DFT results

PBEsol ΔSCF on r2SCAN+rVV10 geometries run on clean Cu(111), C atom (in C8H13Pt; bonded to 3 H and Pt; one of 2 alike) of the adsorbed product of the step Pt(MeCp)Me3 → Pt(MeCp)Me2* + Me*, coverage 1.14 per nm² (remark: its lab check passed, but had no case like this; the product may have lower forms) finished: C 1s core-level binding energy (CLBE, Fermi-level reference, aligned to one measured peak) = 283.90 eV
HSE06 run on a Si dangling bond (backed by two Si and one O) near the interface of HfO2/SiO2 on Si(001) (model 2), 0.5 Å into the Si from interface 1, the upper (001) face of Si against SiO2, total charge -1, reaction: Si-H + H in a bond of the channel → bare Si + H2 (remark: one path at one site in one model; the bonds that change differ from those named; an end point may not be fully relaxed; the reactants have a lower arrangement; the products have a lower arrangement; this method missed its lab check) finished: EFS − EIS = 0.21 eV
r2SCAN+rVV10 run on Ga-substituted m-phase Hf0.25Zr0.75O2 (P21/c) with a Ga cation fraction of 6.25% and a compensating O-vacancy fraction of 1.56%, stress-free, one quasi-random Zr23Hf7Ga2O63 cell (remark: not checked against measurements) finished: shortest edge length of the pseudo-cubic unit cell = 5.125 Å, intermediate axis length of the pseudocubic unit cell = 5.179 Å, long-axis lattice parameter of the pseudocubic cell = 5.302 Å
B3LYP-D4/C-PCM run on second transition state in the aqueous cleavage of the Ge-O bond of Ge(OH)3-OSiH3 (a cluster model of SiGe's oxide) by acid hydrolysis with H3O⁺, 4 further explicit waters, etchant at 1 mol/L, associative path; at this point: H transfer finished: distance between the central Ge and the leaving O = 1.929 Å, imaginary frequency (absolute value) = 540 cm⁻¹
HSE06 on r2SCAN geometries run on amorphous ternary oxide containing gallium and zinc in a mole ratio of 5 to 1, O atom (bonded to 3 Ga; 3.53 Å from the defect) at an O vacancy with one H 4.0 Å away (charge +1; as H on metal; the missing O was bonded to 3 Ga; the metals nearest to the vacant site are Ga at 1.7 Å, Ga at 2.1 Å, Ga at 2.4 Å, Ga at 3.0 Å and Ga at 3.4 Å) (remark: such values missed their lab check; a learned potential made the glass; includes a lasting rearrangement of the glass) finished: ¹⁷O quadrupole coupling constant (C_Q) = 6.08 MHz
rev-vdW-DF2 run on the reaction cyclo[CH2CH2CH2CH2CH2CH2CH2CH2]* → cyclo[CH2CH2CH2CH2CH2CH2CH2CH]* + H* on Rh(100) (remark: not checked against measurements) finished: energy change of the surface reaction, each species adsorbed on its own = -0.03 eV
PBEsol run on cubic Ni (Fm-3m, No. 225), in tension along [111], other stresses relaxed (remark: past the first instability in PBEsol) finished: shortest interatomic distance d(Ni–Ni) at the highest stress for pairs that were neighbours before straining = 2.38 Å, longest Ni–Ni bond length at peak stress (bonds as defined in the unstrained crystal) = 2.85 Å
PBE0-D3(BJ)/SMD//B3LYP-D4 run on aqueous cleavage of the As-O bond of As(OH)2-OAs(OH)2 (a cluster model of the native oxide of a III-V compound of As) by OH⁻, 3 further explicit waters, etchant at 1 mol/L, associative path (remark: this method missed its lab check) finished: activation free energy at 25 °C (largest rise from the reactants or any earlier minimum) = 50.9 kJ/mol, lg(k/s⁻¹) per bond from Eyring theory at 25 °C and c(etchant) = 1 mol/L = 3.9
r2SCAN run on a Si dangling bond (backed by three N) with added NH2 near the interface of Si3N4 on the polar faces of GaN, 1.0 Å into the amorphous Si3N4 from interface 2, the N face, (000-1), of GaN against Si3N4 (remark: one site in one model; the site was built around H, so may be tight; a lower structure may be missing; not checked against measurements) finished: passivation energy relative to molecular N2 and H2, EF at GaN mid-gap, negative when exothermic = -1.62 eV, passivation energy ΔE_pass with NH3 as precursor and 1/2 H2 as by-product (negative = exothermic), EF at midgap of GaN = -0.63 eV
ωB97M-V//r2SCAN+rVV10 run on (0001) surface of LaF3, ligand transfer F* + AlCl(CH3)2 → Cl* + AlF(CH3)2, which hands Cl to a top La atom (originally bonded to 9 F; already with 2 Cl in place of as many F), 1.33 nm² cell (remark: not checked against measurements) finished: energy of the deepest well located, relative to the separated reactants = -2.49 eV, ΔE (most strongly bound state found → separated products) = 2.09 eV
PBEsol on HSE06 geometries run on Hf1 O4 Zr1 (Pc, No. 7), pair made of a substitutional Si impurity at the Hf site and a substitutional W impurity at the Hf site, polar orthorhombic phase, Hf and Zr in alternate (001) planes, charge +1, spin 1/2, about C1 symmetry, nucleus: Zr with 7 O at 2.05 to 2.26 Å, 3.38 Å from the atom with the most spin (remark: hardly checked against measurements for such a metal; the isotropic part lacks core polarization) finished: axial hyperfine parameter b of ⁹¹Zr (defined by A∥ = a + 2b) = 0.76 MHz
r2SCAN run on diffusion of the Ni vacancy in bulk Pnma NiSi (remark: this method missed its lab check) finished: migration energy = 2.12 eV
LAK on r2SCAN geometries run on amorphous InGaZnO_x (In/Ga/Zn molar ratio 3/2/1), Ga atom (neighbours O at 1.85, 1.85 and 1.90 Å; nearest metal Ga at 3.03 Å; 2.02 Å from the defect) with the most spin in its sphere at an O vacancy holding one H (charge 0; as H on metal; the missing O was bonded to 2 In, 1 Ga and 1 Zn; nearest metals Zn at 1.9 Å, Ga at 2.0 Å, In at 2.5 Å, In at 3.0 Å and In at 3.6 Å) (remark: not checked against measurements; a learned potential made the glass; it may ionize in a larger cell; the isotropic part lacks core polarization; this form is never the stable one in HSE06) finished: ⁶⁹Ga isotropic HFC constant = 2732 MHz, principal value of A(⁶⁹Ga) with the smallest magnitude = 2662 MHz, intermediate-magnitude principal value of the ⁶⁹Ga hyperfine tensor = 2663 MHz, ⁶⁹Ga HFC tensor principal value of greatest magnitude = 2870 MHz
r2SCAN run on amorphous In-Ga oxide (In:Ga = 3:1), In atom (with a share of the trapped electrons; neighbours O at 2.13, 2.18, 2.21 and 2.23 Å; nearest metal In at 2.81 Å; 3.61 Å from the defect) at an O vacancy holding one H (charge -1; as H on metal; the missing O was bonded to 4 In; nearest metals In at 2.0 Å, In at 2.3 Å, In at 2.3 Å, In at 2.3 Å and In at 3.6 Å) (remark: such values missed their lab check, which had only other elements; a learned potential made the glass; it may ionize in a larger cell; metals trap two of the electrons, and in HSE06 such forms are almost never as stable as charge +1; the sign means little, as η is near 1) finished: ¹¹⁵In nuclear quadrupole coupling constant (C_Q) = 105 MHz, electric field gradient asymmetry parameter = 0.91
HSE06 ΔSCF run on Al2O3 on Si(001), O atom (bonded to 3 Al at 1.77 to 1.94 Å; 5.1 Å from the defect's centre; 2.7 Å into the amorphous Al2O3 from the interface) at an O vacancy (charge 0; 4.3 Å into the amorphous Al2O3 from the interface) in a stack (remark: atoms' shifts narrowly missed their lab check; one small model of the interface) finished: O 1s BE shift (reference: mean peak position inside the amorphous Al2O3, defect absent) = -0.40 eV
optB88-vdW//rev-vdW-DF2 run on dissociation of adsorbed AlClI into AlCl* and I* on Al-terminated ZrAl3(110) (D0₂₃ structure) (remark: the same calculation in rev-vdW-DF2 missed its lab check) finished: activation energy from the adsorbed reactant = 0.13 eV
HSE06//r2SCAN+rVV10 run on otherwise bare anatase TiO2(001) slab carrying 0.8 adsorbed HBr per nm², 1.28 nm² cell (remark: a rebuilt layer, which a real surface needn't reach; the starting surface has a lower form) finished: valence band edge of the top half of the slab, referenced to the vacuum level = -8.19 eV, CBM of the slab's upper half vs. vacuum = -4.56 eV
PBEsol run on Ta (Im-3m), Ag on Ta's site at the 1/2⟨111⟩ 71° mixed dislocation, Burgers vector 1/2⟨111⟩, line along ⟨111⟩, glide plane (110), one defect per 8.5 Å of line finished: shortest interatomic distance to Ag at the core = 2.63 Å, q_Löwdin(Ag) at the dislocation core = 0.68 e, separation between the most favourable binding site and the centre of the dislocation core = 1.4 Å, excess Voronoi volume of its most stable site in the clean dislocation core = -4.4 %
HSE06 run on InAl3P4 (P-43m), Cu on In's site, an ordered alloy (remark: less sure for a partly filled d or f shell; the host's gap may be too narrow; this method missed its lab check) finished: trap level Et − Ev (−/0) = 0.64 eV, trap depth Ec − Et (−/0) = 1.76 eV, trap level Et − Ev (2−/−) = 1.21 eV, trap depth Ec − Et (2−/−) = 1.19 eV
HSE06 ΔSCF on HSE06+D3(BJ) geometries run on amorphous HfO2 on monolayer WSe2, Hf atom (bonded to 4 O at 1.94 to 2.16 Å, 1 H at 2.17 Å and 1 Se at 3.26 Å; bonded to the added H; 1.5 Å into the amorphous HfO2 from the interface) at an O vacancy with added H (charge +1; 1.9 Å into the amorphous HfO2 from the interface) in a stack (remark: atoms' shifts narrowly missed their lab check; one small model of the interface; the frozen core made Hf's shifts 21% too large in test molecules) finished: Hf 4f BE shift (reference: mean peak position inside the amorphous HfO2, defect absent) = 0.45 eV
ωB97M-V//ωB97X-D3(BJ) run on gas-phase formation of Ti(SiCl3)Cl3 and CH4 from Ti(CH3)Cl3 and SiHCl3 by silylation (remark: not checked against measurements) finished: reaction enthalpy ΔHr (298 K) = -1.7 kJ/mol, Gibbs free energy of reaction at 100 °C and 1 bar = 11.2 kJ/mol, Gibbs free energy of reaction at 200 °C and 1 bar = 16.6 kJ/mol, Gibbs free energy of reaction at 300 °C and 1 bar = 22.5 kJ/mol, Gibbs free energy of reaction at 400 °C and 1 bar = 28.7 kJ/mol
r2SCAN+rVV10//rev-vdW-DF2 run on CH2CHCC on Al/Ru-terminated RuAl(110) (remark: the same calculation in rev-vdW-DF2 missed its lab check; the slab's lower magnetic state isn't used) finished: energy of formation from CH4(g) and H2(g) = 4.50 eV
r2SCAN ΔSCF on r2SCAN+rVV10 geometries run on pristine β-Si3N4(0001), N atom (bonded to 2 C and Si, and to Si of the surface; N-C 1.49 to 1.51 Å, N-Si 2.13 Å, N-surface Si 1.81 Å) of intact adsorbed SiH2(NEt2)2, coverage 0.67 per nm² (remark: its lab check passed, but had no case like this; the surface is metastable, as it has a lower form; partly dissociated, with a bond stretched by over 18%; at best metastable, as a reacted form is lower) finished: N 1s BE (vs. E_vac of the adsorbate-free surface, one-point calibration to experiment) = 404.67 eV, N 1s chemical shift referenced to the substrate's own N 1s line = 2.04 eV, initial-state N 1s chemical shift referenced to the substrate signal = 1.88 eV, screening component of the substrate-referenced nitrogen 1s binding-energy shift = 0.16 eV
PBE0-D3(BJ)//ωB97X-D3(BJ) run on post-reaction complex of the ligand exchange Nb(CH3)F4 + Al(CH3)3 → Nb(CH3)2F3 + Al(CH3)2F in the gas phase, singlet (remark: not checked against measurements) finished: 298 K enthalpy referenced to the isolated reactants = -130.8 kJ/mol